Simulation summary

Mn5GeB2 in I4/mcm, (001) surface, ending in Ge over 2 Mn | r2SCAN | work function 4.63 eV
ThCr2Si2-type LaCo2P2 in I4/mmm, (001) surface, ending in half a plane of La over P | r2SCAN | work function 1.80 eV
LaMg2 in P63/mmc, (0001) surface, ending in La over Mg | r2SCAN | work function 3.11 eV
barium niobium oxide Ba₄Nb₁₄O₂₃ in Cmmm, (010) face, outermost layer Ba₂NbO₄, subsurface Nb₄O₅ and Ba₂NbO₄ | r2SCAN | work function 1.40 eV
YSc2InO in P4/mmm, (101) surface, ending in YSc over ScInO | r2SCAN | work function 2.91 eV
ErCu4Al8 in I4/mmm, (100) surface, ending in half a plane of Al over Al and 4 Cu | r2SCAN | work function 4.48 eV
Pt₂ZnAl₂ intermetallic in P3̄m1, (0001) face, outermost layer Al, subsurface Pt | r2SCAN | work function 4.58 eV
zirconium aluminum carbide Zr₃Al₃C₅ in P6₃/mmc, (101̄0) face, outermost layer 2 C (out of Zr₂Al₂C₃), subsurface Zr₂Al₂C (out of Zr₂Al₂C₃) and Zr₂Al₂C₄ | r2SCAN | work function 4.09 eV
cubic Laves phase YIr₂, (111) face, outermost layer Y, subsurface 3 Ir | r2SCAN | work function 2.09 eV
iridium selenide Ir₃Se₈ in R3̄, (101̄1) face, outermost layer half a plane of Se, subsurface Ir | r2SCAN | work function 5.21 eV
SrCa₂LaAu₄ intermetallic in R3̄m, (011̄2) face, outermost layer 2 Ca, subsurface 2 Au | r2SCAN | work function 2.64 eV
lanthanum manganese cobalt silicide LaMnCoSi₂ in I4̄m2, (101) face, outermost layer La, subsurface Co | r2SCAN | work function 1.95 eV
YMgAl intermetallic in P6̄2m, (101̄0) face, outermost layer Mg, subsurface YMgAl | r2SCAN | work function 3.49 eV
barium iridium oxide Ba₂Ir₃O₁₀ in C2/m, (201̄) face, outermost layer Ba₂O₄, subsurface O | r2SCAN | work function 4.24 eV
lanthanum silicide La₅Si₃ in I4/mcm, (001) face, outermost layer 2 La, subsurface LaSi₂ | r2SCAN | work function 2.94 eV
yttrium cobalt nickel silicide YCoNiSi₂ in I4̄m2, (103) face, outermost layer Ni, subsurface Si | r2SCAN | work function 4.19 eV